Computed values

compound & case & functional & remark & result \\
\hline
bare Pt(111) & MoCl5 adsorbed on a full inhibitor layer of butanal (bound by butanal → C4H7O* + ½ H2; 5.4 per nm²), 1.67 nm² cell, gas at 10 Pa & transition-state theory on rev-vdW-DF2//r2SCAN+rVV10 & not checked against measurements; the adsorbed precursor is ionized, so this holds only at about one per cell; the reference layer relaxed to a lower form; with estimated vibrations & log10 θeq of the intact molecule at 400 °C, neglecting reactions -8.2 \\
pristine Mo(110) & (tert-butylimido)tris(dimethylamido)tantalum adsorbed on a full inhibitor layer of (dimethylamino)trimethylsilane (bound by SiMe3(NMe2) → SiC5H14N* + ½ H2; 2.0 per nm²), less one molecule per cell,, 1.54 nm² supercell, gas pressure 10 Pa & transition-state theory on rev-vdW-DF2//r2SCAN+rVV10 & not checked against measurements; with estimated vibrations & log10 θeq of the intact molecule at 250 °C, neglecting reactions 0.0 \\
bare Ru(0001) & tricarbonyl(trimethylenemethane)ruthenium adsorbed on a full inhibitor layer of FC6H4NH2 (bound by FC6H4NH2 → C6H5NF* + ½ H2; 2.5 per nm²), 1.57 nm² cell, gas at 10 Pa & transition-state theory on optB88-vdW//r2SCAN+rVV10 & not checked against measurements; with estimated vibrations & log10 θeq of the intact molecule at 250 °C, neglecting reactions -6.8 \\
Ge(100)-(2×1), with one H on each dimer atom & MoCl5 adsorbed, 1.28 nm² cell, gas at 10 Pa & transition-state theory on r2SCAN+rVV10 & not checked against measurements; an electron probably moves on adsorption & log10 θeq of the intact molecule at 250 °C, neglecting reactions -5.0 \\
a-WO3 surface (4.1 OH nm⁻²) representing the native oxide of tungsten & tetrakis(dimethylamido)hafnium adsorbed on a full inhibitor layer of 3-hexyne (bound by hexyne + H* → C6H11*; 2.7 per nm²), 1.46 nm² supercell, gas pressure 10 Pa & transition-state theory on rev-vdW-DF2//r2SCAN+rVV10 & not checked against measurements; a structure isn't fully relaxed; one patch of a glass that a learned potential made; with estimated vibrations & log10 θeq of the intact molecule at 250 °C, neglecting reactions -10.7 \\
pristine Cu(110) & tricarbonyl(trimethylenemethane)ruthenium adsorbed on a full inhibitor layer of aniline (bound by aniline → C6H6N* + ½ H2; 3.7 per nm²), 1.08 nm² supercell, gas pressure 10 Pa & transition-state theory on rev-vdW-DF2//r2SCAN+rVV10 & not checked against measurements; with estimated vibrations & log10 θeq of the intact molecule at 250 °C, neglecting reactions -9.5 \\
pristine Co(0001) & H2O adsorbed on a full inhibitor layer of acetylacetone (enol) (bound by Hacac → C5H7O2* + ½ H2; 2.7 per nm²), 1.47 nm² supercell, gas pressure 10 Pa & transition-state theory on r2SCAN+rVV10 & this method missed its lab check on layers' densities and losses & log10 θeq of the intact molecule at 250 °C, neglecting reactions -6.8 \\
OH-terminated a-MoO3 (4.1 OH/nm²) as a model for molybdenum native oxide & tricarbonyl(trimethylenemethane)ruthenium adsorbed on a full inhibitor layer of bis(dimethylamino)dimethylsilane (bound by SiMe2(NMe2)2 + H* → SiC4H12N* + C2H7N; 2.0 per nm²), less one molecule per cell,, 1.46 nm² supercell, gas pressure 10 Pa & transition-state theory on optB88-vdW//r2SCAN+rVV10 & not checked against measurements; one patch of a glass that a learned potential made; the reference layer relaxed to a lower form; with estimated vibrations & log10 θeq of the intact molecule at 250 °C, neglecting reactions -3.4 \\
amorphous SiO2 with 4.1 OH per nm² & MoO2Cl2 adsorbed on a full inhibitor layer of phenol (bound by phenol + OH* → C6H5O* + H2O; 4.1 per nm²), less one molecule per cell,, 1.45 nm² cell, gas at 10 Pa & transition-state theory on optB88-vdW//r2SCAN+rVV10 & not checked against measurements; one patch of a glass that a learned potential made; the slab has a lower form; with estimated vibrations & log10 θeq of the intact molecule at 400 °C, neglecting reactions -8.4 \\
clean (100) surface of TiN & hydridodimethylaluminium adsorbed on a full inhibitor layer of butanethiol (bound by BuSH → C4H9S* + ½ H2; 5.6 per nm²), less one molecule per cell,, 1.78 nm² supercell, gas pressure 10 Pa & transition-state theory on rev-vdW-DF2//r2SCAN+rVV10 & not checked against measurements; the reference layer relaxed to a lower form; with estimated vibrations & log10 θeq of the intact molecule at 250 °C, neglecting reactions -6.5 \\
pristine W(110) & MoCl5 adsorbed on a full inhibitor layer of butanethiol (bound by BuSH → C4H9S* + ½ H2; 6.1 per nm²), less one molecule per cell,, 1.48 nm² supercell, gas pressure 10 Pa & transition-state theory on rev-vdW-DF2//r2SCAN+rVV10 & not checked against measurements; it binds more strongly between the inhibitors; the adsorbed precursor is ionized, so this holds only at about one per cell; the reference layer relaxed to a lower form; with estimated vibrations & log10 θeq of the intact molecule at 400 °C, neglecting reactions -0.8 \\
non-crystalline HfO2 (OH coverage 6.7 nm⁻²) carrying the O-Ru(dmpd)* fragment of O-H* + Ru(dmpd)2 → O-Ru(dmpd)* + Hdmpd & H2 adsorbed, 1.19 nm² supercell, gas pressure 10 Pa & transition-state theory on HSE06-D3(BJ)//r2SCAN+rVV10 & not checked against measurements; one patch of a glass that a learned potential made; the precursor's own reaction is doubtful & log10 θeq of the intact molecule at 250 °C, neglecting reactions -7.6 \\
Si(100)-(2×1), with one H on each dimer atom, carrying the product of Si-H* + Ru(cymene)(chd) → Si-Ru(cymene)(chd·H)* & H2 adsorbed, 1.18 nm² supercell, gas pressure 10 Pa & transition-state theory on r2SCAN+rVV10 & not checked against measurements; the precursor's own reaction is doubtful & log10 θeq of the intact molecule at 250 °C, neglecting reactions -7.0 \\
hydroxylated m-ZrO2(-111) slab carrying 4.5 bridging OH per nm² & bis(acetylacetonato)dioxomolybdenum adsorbed, 1.33 nm² supercell, gas pressure 10 Pa & transition-state theory on optB88-vdW//r2SCAN+rVV10 & not checked against measurements; includes a rearrangement of the surface & log10 θeq of the intact molecule at 250 °C, neglecting reactions 0.0 \\
native cobalt oxide, modelled as wurtzite CoO(0001) with 5.7 bridging OH/nm² & MoO2Cl2 adsorbed on a full inhibitor layer of butanethiol (bound by BuSH + OH* → C4H9S* + H2O; 5.7 per nm²), less one molecule per cell,, 1.40 nm² supercell, gas pressure 10 Pa & transition-state theory on r2SCAN+rVV10 & not checked against measurements; it binds more strongly between the inhibitors; rates may be too high at low temperature; with estimated vibrations & log10 θeq of the intact molecule at 400 °C, neglecting reactions -9.6 \\
β-Si3N4(0001) with 6.0 OH and 6.0 NH per nm², carrying the product of O-H* + Ru(EtCp)(dmpd) → O-Ru(EtCp)* + Hdmpd & H2 adsorbed, 1.50 nm² cell, gas at 10 Pa & transition-state theory on r2SCAN+rVV10 & not checked against measurements; includes a rearrangement of the surface; the reference surface relaxed to a lower form; the slab has a lower form & log10 θeq of the intact molecule at 250 °C, neglecting reactions -5.5 \\